Simulation summary

Formula  Symmetry  System  Functional  Remark  Result
titanium monosilicide(1 0 0) surface  Cmmm, no. 65  7.3 Å thick layer  GGA-PBE  -  mean distance to the nearest neighbour 2.635 Å; distance between the film's outermost nuclei 5.515 Å; shortest distance between two atoms 2.601 Å
AlBN2(11-20) surface  P3m1, no. 156  5.7 Å thick layer  GGA-PBEsol  -  mean distance to the nearest neighbour 1.547 Å; distance between the film's outermost nuclei 4.652 Å; shortest distance between two atoms 1.448 Å
FeNiB2(0 1 0) surface  Amm2, no. 38  8.6 Å thick layer  GGA-PBEsol  -  mean distance to the nearest neighbour 1.925 Å; distance between the film's outermost nuclei 7.075 Å; shortest distance between two atoms 1.750 Å
As4TeSe5  -  two-dimensional (2D) nanosheet  GGA-PBEsol  -  mean distance to the nearest neighbour 2.428 Å; height between the outermost atoms 3.210 Å; lattice constant a 4.165 Å; lattice constant b 12.13 Å; mean distance from Se to its 2 nearest neighbours 2.442 Å; mean distance from Te to its 2 nearest neighbours 2.633 Å
HfTiSi4(0 0 1) surface  P2/c, no. 13  6.3 Å thick layer  GGA-PBEsol  -  mean distance to the nearest neighbour 2.445 Å; distance between the film's outermost nuclei 5.846 Å; shortest distance between two atoms 2.370 Å
LaY3O6(0 1 0) surface  Cm, no. 8  3.7 Å thick layer  GGA-PBEsol  -  mean distance to the nearest neighbour 2.147 Å; distance between the film's outermost nuclei 3.162 Å; shortest distance between two atoms 2.077 Å
dimolybdenum nitride(10-11) surface  R-3m, no. 166  9.8 Å thick layer  GGA-PBEsol  -  mean distance to the nearest neighbour 2.087 Å; distance between the film's outermost nuclei 8.073 Å; shortest distance between two atoms 2.035 Å
α-cristobalite silica(1 0 0) surface  -  10.2 Å thick layer  GGA-PBE  -  mean distance to the nearest neighbour 1.586 Å; distance between the film's outermost nuclei 9.422 Å; shortest distance between two atoms 1.530 Å
thallium monoselenide(10-10) surface  P6_3/mmc, no. 194  9.0 Å thick layer  GGA-PBE  -  mean distance to the nearest neighbour 2.937 Å; distance between the film's outermost nuclei 6.012 Å; shortest distance between two atoms 2.921 Å
ZrPt2Se3Te3  Cm, no. 8  two-dimensional (2D) nanosheet, thickness 1 layer  r2SCAN+D3(BJ)  -  mean distance to the nearest neighbour 2.592 Å; height between the outermost atoms 3.338 Å; lattice constant a 3.841 Å; lattice constant b 19.38 Å
AgScS2(11-20) surface  R3m, no. 160  5.6 Å thick layer  GGA-PBE  -  mean distance to the nearest neighbour 2.447 Å; distance between the film's outermost nuclei 4.174 Å; shortest distance between two atoms 2.385 Å
gold  -  slab cut parallel to the (311) plane, thickness of about 12 Å, with substitution of the outermost Au by Fe  GGA-PBE  -  mean distance to the nearest neighbour 2.742 Å; height between the outermost atoms 10.24 Å; distance from a replaced site to the nearest atom of the rest of the film 2.629 Å
LiAlPI  R3m  (11-20) surface, 6.3 Å film  LDA  doubtful: the cells may differ in a second way, such as a distortion that only some of them made, so their differences needn't come from the stated change  mean distance to the nearest neighbour 2.343 Å; distance between the film's outermost nuclei 4.749 Å; shortest distance between two atoms 2.132 Å
W2Te3S  Cm, no. 8  two-dimensional (2D) nanosheet, thickness 1 layer  r2SCAN+rVV10  -  mean distance to the nearest neighbour 2.562 Å; height between the outermost atoms 3.856 Å; lattice constant a 6.863 Å; lattice constant b 11.91 Å
tetragonal tungsten disilicide(1 0 1) surface  I4/mmm, no. 139  6.0 Å thick layer  GGA-PBE  -  mean distance to the nearest neighbour 2.554 Å; distance between the film's outermost nuclei 4.735 Å; shortest distance between two atoms 2.546 Å
MoAl5(10-10) surface  P6_322, no. 182  12.7 Å thick layer  GGA-PBEsol  -  mean distance to the nearest neighbour 2.687 Å; distance between the film's outermost nuclei 11.34 Å; shortest distance between two atoms 2.592 Å
ZnGeSb2  P-4m2, no. 115  two-dimensional (2D) nanosheet, 3L  rev-vdW-DF2  -  mean distance to the nearest neighbour 2.796 Å; height between the outermost atoms 14.61 Å; mean spacing of the layers 5.502 Å
Ge4SSeTe2  P2_1/m, no. 11  two-dimensional (2D) nanosheet, thickness 1 layer  rev-vdW-DF2  -  mean distance to the nearest neighbour 2.611 Å; height between the outermost atoms 8.608 Å; lattice constant a 4.048 Å; lattice constant b 8.566 Å
α-aluminum oxide(0001) surface  R-3c, no. 167  8.7 Å thick layer  GGA-PBEsol  -  mean distance to the nearest neighbour 1.798 Å; distance between the film's outermost nuclei 6.682 Å; shortest distance between two atoms 1.700 Å
TaMoN2(11-20) surface  P3m1, no. 156  9.2 Å thick layer  GGA-PBEsol  -  mean distance to the nearest neighbour 1.978 Å; distance between the film's outermost nuclei 8.236 Å; shortest distance between two atoms 1.905 Å
AgAlSSe  Cc  (010) surface, 4.2 Å film  GGA-PBE  -  mean distance to the nearest neighbour 2.345 Å; distance between the film's outermost nuclei 3.455 Å; shortest distance between two atoms 2.231 Å
monoclinic GaAlO3(0 0 1) surface  -  5.6 Å thick layer  GGA-PBEsol  -  mean distance to the nearest neighbour 1.780 Å; distance between the film's outermost nuclei 4.406 Å; shortest distance between two atoms 1.735 Å
AuAg3(0001) surface  P6_3/mmc, no. 194  4.7 Å thick layer  GGA-PBEsol  -  mean distance to the nearest neighbour 2.865 Å; distance between the film's outermost nuclei 2.398 Å; shortest distance between two atoms 2.865 Å
NiFe  Pmmn  (100) surface, 5.0 Å film  GGA-PBEsol  -  mean distance to the nearest neighbour 2.381 Å; distance between the film's outermost nuclei 3.658 Å; shortest distance between two atoms 2.360 Å
tetragonal lanthanum dicarbide(1 1 0) surface  -  8.3 Å thick layer  GGA-PBEsol  -  mean distance to the nearest neighbour 1.738 Å; distance between the film's outermost nuclei 5.598 Å; shortest distance between two atoms 1.287 Å
Ga5As4Sb(1 0 0) surface  Imm2, no. 44  4.1 Å thick layer  GGA-PBEsol  -  mean distance to the nearest neighbour 2.435 Å; distance between the film's outermost nuclei 3.175 Å; shortest distance between two atoms 2.411 Å
CaMgC4(0 1 0) surface  Cm, no. 8  5.5 Å thick layer  GGA-PBE  -  mean distance to the nearest neighbour 1.599 Å; distance between the film's outermost nuclei 4.409 Å; shortest distance between two atoms 1.252 Å
VSn2S6  C2/m  sheet, 1 layer  PBE+D3(BJ)  -  mean distance to the nearest neighbour 2.469 Å; height between the outermost atoms 3.033 Å; lattice constant a 3.519 Å; lattice constant b 18.78 Å
Al3In2GaSe6  -  two-dimensional (2D) nanosheet  r²SCAN  -  mean distance to the nearest neighbour 2.466 Å; height between the outermost atoms 5.209 Å; lattice constant a 3.833 Å; lattice constant b 20.00 Å; mean distance from In to its 4 nearest neighbours 2.672 Å; mean distance from Al to its 4 nearest neighbours 2.477 Å
NbC  P63/mmc  (10-10) surface, 21.6 Å film  GGA-PBE  -  mean distance to the nearest neighbour 2.220 Å; distance between the film's outermost nuclei 20.17 Å; shortest distance between two atoms 2.152 Å
α′-Ag3In  Pm-3m  (111) surface, 4.8 Å film  GGA-PBEsol  -  mean distance to the nearest neighbour 2.921 Å; distance between the film's outermost nuclei 2.734 Å; shortest distance between two atoms 2.918 Å
magnesium germanide  -  slab cut parallel to the (111) plane, thickness of about 11 Å, with substitution of the outermost Mg by Sn  GGA-PBEsol  -  mean distance to the nearest neighbour 2.787 Å; height between the outermost atoms 9.931 Å; distance from a replaced site to the nearest atom of the rest of the film 2.909 Å